Calculated properties

formula, case, theory, heat of solution of niobium on the zirconium sublattice [eV], solution energy of Nb on the Zr site at saturation [eV], volume change per Nb atom substituting for Zr [Å^3]
alpha-Zr₅Si₄, dilute Nb impurity, DFT-PBEsol, -0.69, -0.14, -5.4